Computed values

LDA run on an antiparallel bilayer of Bi2SeTe2 in AbCaB CbAcB stacking, sites lettered from the bottom, anions in capitals (remark: not checked against measurements) finished: interlayer spacing between the facing atomic planes = 2.812 Å, electrostatic potential step (vacuum above minus below) = 61.0 mV, interlayer shear mode of rigid layers = 13.0 cm-1, interlayer breathing mode of rigid layers = 21.8 cm-1, mean electrostatic potential at the upper layer's atoms minus the lower's = 59.6 mV
LDA run on a parallel bilayer of GaSe-type AlS on PtS2 in AbC AbbA stacking, sites lettered from the bottom, anions in capitals, strained to a common lattice (remark: not checked against measurements) finished: interlayer spacing between the facing atomic planes = 2.836 Å, electrostatic potential step (vacuum above minus below) = 331.9 mV, interlayer shear mode of rigid layers = 24.0 cm-1, interlayer breathing mode of rigid layers = 32.7 cm-1